Calculated properties

Crystal, Case, Theory, Remark, Result
TiN (B1) Σ3(551̄)/(117)[11̄0] ATGB, -, r²SCAN, a lower structure may exist, "r_void,max (void center to nearest nucleus) 2.03 Å"
isolated Si⁰–I⁰ atom pair, "lowest electronic state found, relative to the separated-atom limit", scalar-relativistic PBE0, not checked against measurements, two-body interaction energy at 0.25 Å separation 7869.1 eV; two-body interaction energy at 0.3 Å separation 5251.9 eV; two-body interaction energy at 0.35 Å separation 3625.5 eV; two-body interaction energy at 0.4 Å separation 2553.9 eV; two-body interaction energy at 0.45 Å separation 1850.6 eV; two-body interaction energy at 0.5 Å separation 1380.2 eV
otherwise H-covered Si(001)-2×1, "reaction PH3(g) → PH2* + H* (dissociative adsorption) at the two atoms of one dimer (bare Si and bare Si), 2.36 nm² cell", rev-vdW-DF2//r²SCAN+rVV10, not checked against measurements, "pre-reaction adsorption energy, negative when bound -0.98 eV; reaction energy ΔE, separated reactants → product -2.28 eV"
Cu(dmap)2 adsorbed on Al-terminated θ-CuAl2(001) precovered with 21.9 Cu per nm², "1.83 nm² cell, dmap: 1-dimethylamino-2-propoxide", RPBE//rev-vdW-DF2, the same calculation in rev-vdW-DF2 missed its lab check on clean surfaces; the surface itself rearranges; a bond is so stretched that an adsorbate may be little more than its pieces; the layer has a lower arrangement that the search missed; the layer is metastable, adsorption energy (negative values indicate binding) -1.82 eV